DFT results

Q: What does PBEsol+DMFT give for trigonal TiSn<sub>3</sub>SSe<sub>7</sub> in P3m1?
A: The largest lasting moment of a d shell in the paramagnet is 0.028 μB and the largest instantaneous moment of a d shell is 1.437 μB.

In the lab, O2 (solid) at ambient pressure shows a refractive index of 1.25 (4 K).
Task: estimate the HSE06+D3 result for tetragonal oxygen in P4<sub>2</sub>/mnm (at 6 GPa).
Answer: onset of strong absorption (10 per μm) 7.748 eV, reflectance at 589 nm 3.417 %, refractive index at 589 nm 1.454, extinction coefficient at 589 nm 0.000, refractive index at 193 nm 1.622 and extinction coefficient at 193 nm 0.000